Calculated properties

We ran AM05 on Ti2Cd (space group C2/m) (remark: doubtful: the average over energy may be far from the value at the Fermi level itself, and can even change the other way) and found that its density of states within about 0.4 eV of the Fermi level is 0.780 states/eV per atom.

When V<sub>4</sub>CuGa (space group Cmmm) is calculated with GGA-PBEsol, the lowest optical phonon at the zone centre (negative if imaginary) is 54.67 cm⁻¹.